DFT results

Compound, Space group, Functional, Result
SbClF10, Pbcm, r²SCAN+rVV10, shortest Cl–F bond length 1.56 Å; shortest Sb–F bond length 1.88 Å
AgCuNpCl6, No. 163, r²SCAN+U+rVV10, shortest Cu–Cl bond length 2.54 Å; shortest Np–Cl bond length 2.62 Å; shortest Ag–Cl bond length 2.70 Å
K2PaF6, P42/mnm, r2SCAN meta-GGA, shortest Pa–F bond length 2.20 Å; shortest K–F bond length 2.59 Å
Rb2UBr4F2, No. 12, r²SCAN+U, shortest U–F bond length 2.08 Å; shortest U–Br bond length 2.85 Å; shortest Rb–F bond length 3.03 Å
Li5RuO5, No. 12, r2SCAN meta-GGA, shortest Li–O bond length 1.93 Å; shortest Ru–O bond length 1.94 Å
Ca2Pd3ZnGa4, P-4m2, r2SCAN meta-GGA, shortest Pd–Ga bond length 2.48 Å; shortest Zn–Ga bond length 2.53 Å; shortest Ca–Ga bond length 3.26 Å
Sc2Pt2Sn, No. 127, r2SCAN meta-GGA, shortest Sc–Pt bond length 2.74 Å; shortest Pt–Sn bond length 2.96 Å
EuZrF7, No. 4, r2SCAN meta-GGA, shortest Zr–F bond length 2.01 Å; shortest Eu–F bond length 2.22 Å
La2NiCuBi4, No. 115, r²SCAN+rVV10, shortest Cu–Bi bond length 2.68 Å; shortest Ni–Bi bond length 2.68 Å; nearest-neighbour spacing d(Bi–Bi) 3.23 Å; shortest La–Ni bond length 3.26 Å
Mg5Si3, No. 140, r2SCAN meta-GGA, nearest-neighbour spacing d(Si–Si) 2.34 Å; shortest Mg–Si bond length 2.67 Å
PdClF3, P1, r²SCAN+rVV10, shortest Pd–F bond length 1.93 Å; nearest-neighbour spacing d(Cl–Cl) 1.99 Å
Ca4Ag2ZnIn, R-3m, r2SCAN meta-GGA, shortest Ca–Zn bond length 3.16 Å; shortest Ca–Ag bond length 3.18 Å; shortest Ca–In bond length 3.24 Å
SrFeIrAs2, No. 119, r2SCAN meta-GGA, shortest Fe–As bond length 2.45 Å; shortest Ir–As bond length 2.45 Å; shortest Sr–As bond length 3.31 Å
Ir2ZnSn2, No. 71, r2SCAN meta-GGA, shortest Ir–Zn bond length 2.50 Å; shortest Ir–Sn bond length 2.77 Å
KMn2InBr6, No. 15, r²SCAN+U+rVV10, shortest Mn–Br bond length 2.46 Å; shortest In–Br bond length 3.15 Å; shortest K–Br bond length 3.27 Å
La3ThN4, No. 65, r2SCAN meta-GGA, shortest Th–N bond length 2.53 Å; shortest La–N bond length 2.63 Å
Fr2CuInCl6, No. 225, r²SCAN+rVV10, shortest Cu–Cl bond length 2.54 Å; shortest In–Cl bond length 2.57 Å; shortest Fr–Cl bond length 3.61 Å
Ba5MgAg4, No. 123, r2SCAN meta-GGA, shortest Ba–Ag bond length 3.52 Å; shortest Ba–Mg bond length 3.77 Å
C15H15ClN4O4, No. 2, r²SCAN+rVV10, shortest H–O bond length 1.00 Å; shortest C–H bond length 1.08 Å; shortest O–N bond length 1.23 Å; shortest C–O bond length 1.24 Å; nearest-neighbour spacing d(N–N) 1.27 Å; shortest C–N bond length 1.33 Å
LiSn3Cl7, C2221, r²SCAN+rVV10, shortest Li–Cl bond length 2.48 Å; shortest Sn–Cl bond length 2.57 Å
LuNi4B, No. 191, r2SCAN meta-GGA, shortest Ni–B bond length 2.01 Å; nearest-neighbour spacing d(Ni–Ni) 2.44 Å; shortest Lu–B bond length 2.82 Å; shortest Lu–Ni bond length 2.82 Å
Y2TiNi4Ge3, No. 115, r2SCAN meta-GGA, shortest Ni–Ge bond length 2.35 Å; shortest Ti–Ni bond length 2.44 Å; shortest Y–Ge bond length 2.99 Å
K4CaPu3O12, Im-3m, r2SCAN meta-GGA, shortest Pu–O bond length 1.92 Å; shortest Ca–O bond length 2.34 Å; shortest K–O bond length 3.01 Å
Ta2NbFe3, No. 123, r2SCAN meta-GGA, shortest Ta–Fe bond length 2.64 Å; shortest Nb–Fe bond length 2.67 Å